Simulation summary

compound, case, method, remark, result
reaction Hhfac* → hfac* + H* on Al/Cu-terminated η2-CuAl(001) (axes b < c < a), "Hhfac: hexafluoroacetylacetone (enol), hfac: hexafluoroacetylacetonate", harmonic transition-state theory on rev-vdW-DF2, this method missed its lab check on barriers; the surface itself rearranges, log10(kf/s⁻¹) at 200 °C 7.7; log10(kf/s⁻¹) at 300 °C 8.7; log10(kf/s⁻¹) at 400 °C 9.4; base-10 logarithm of the per-site reverse rate constant in s⁻¹ at 300 °C and unit coverages 4.4; log10 of the reactive sticking probability at 300 °C 0.0
reaction AlCpCl* → AlCl* + (Cp)* on Al-terminated Ni2Al3(10-11), -, harmonic transition-state theory on optB88-vdW//rev-vdW-DF2, the same calculation in rev-vdW-DF2 missed its lab check on barriers; the saddle has no imaginary mode on a rigid slab, log10(kf/s⁻¹) at 200 °C 8.0; log10(kf/s⁻¹) at 300 °C 9.1; log10(kf/s⁻¹) at 400 °C 9.8; base-10 logarithm of the per-site reverse rate constant in s⁻¹ at 300 °C and unit coverages 3.0
the reaction Co(CH3N(CH3)CH2CHN(CH3)CH3)Cl2* → CoCl2* + CH3N(CH3)CH2CHN(CH3)CH3* on Si-terminated CoSi2(111), -, harmonic transition-state theory on r2SCAN+rVV10//rev-vdW-DF2, the same calculation in rev-vdW-DF2 missed its lab check on barriers; a bond is so stretched that an adsorbate may be little more than its pieces, log10(kf/s⁻¹) at 200 °C 10.9; log10(kf/s⁻¹) at 300 °C 11.5; log10(kf/s⁻¹) at 400 °C 11.9
the reaction Mo(CH2CHCH2)Cp(CO)2* → MoCp(CO)2* + CH2CHCH2* on Mo(110) precovered with 9.1 CO per nm², 1.75 nm² cell, harmonic transition-state theory on rev-vdW-DF2, "this method missed its lab check on clean surfaces' barriers; the barrier may be far too high, as the path may not begin at the reactant's lowest pose; may be too fast, as any rise to the separated fragments isn't counted", log10(kf/s⁻¹) at 200 °C 1.6; log10(kf/s⁻¹) at 300 °C 3.7; log10(kf/s⁻¹) at 400 °C 5.2